GaSe, neutral Ga vacancy defect in a sheet, supercell size: 36 atoms by DFT (r2SCAN) => thickness d from the bottommost to the topmost atom 4.777 angstrom, mean outward relaxation of the nearest neighbours around the defect -0.604 angstrom, maximum atomic displacement in the host lattice 1.183 angstrom
Nb3Se2, neutral Nb vacancy defect (10-fold site) in a sheet, supercell size: 45 atoms by DFT (r2SCAN) => thickness d from the bottommost to the topmost atom 5.576 angstrom, mean outward relaxation of the nearest neighbours around the defect -0.056 angstrom, maximum atomic displacement in the host lattice 0.240 angstrom
ordered Hf0.5Zr0.5STe, neutral Hf-on-Te antisite (next to 1 Hf and 2 Zr) in a sheet, supercell size: 36 atoms by DFT (r2SCAN) => thickness d from the bottommost to the topmost atom 4.042 angstrom, mean outward relaxation of the nearest neighbours around the defect 0.222 angstrom, maximum atomic displacement in the host lattice 0.836 angstrom
HfSeHBr [R3m], sheet, 1 layer by r2SCAN+D3(BJ) => thickness d from the bottommost to the topmost atom 3.640 angstrom, lattice parameter a 3.565 angstrom
ordered MoS1.25Se0.5Te0.25, neutral Te-on-Se antisite (site 2 of 2) in a sheet, supercell size: 36 atoms by DFT (r2SCAN) => thickness d from the bottommost to the topmost atom 3.676 angstrom, mean outward relaxation of the nearest neighbours around the defect 0.005 angstrom, maximum atomic displacement in the host lattice 0.061 angstrom
SnPt3S8, neutral Sn-on-Pt antisite (site 1 of 2) in a sheet, supercell size: 36 atoms by hybrid DFT (HSE06) => thickness d from the bottommost to the topmost atom 2.923 angstrom, mean outward relaxation of the nearest neighbours around the defect 0.170 angstrom, maximum atomic displacement in the host lattice 0.200 angstrom
ordered PtS0.75Se1.25, N-for-Se substitution (site 4 of 5) in a sheet, 6.67% N doping by DFT (r2SCAN) => thickness d from the bottommost to the topmost atom 2.902 angstrom, mean dopant-site bond length (CN = 3) 2.093 angstrom, per-atom area change ΔA/A0 -1.367 %
HfPtS3Se, P-for-Se substitution in a sheet, 16.7% P doping by hybrid DFT (HSE06) => thickness d from the bottommost to the topmost atom 3.066 angstrom, mean dopant-site bond length (CN = 3) 2.467 angstrom, per-atom area change ΔA/A0 0.185 %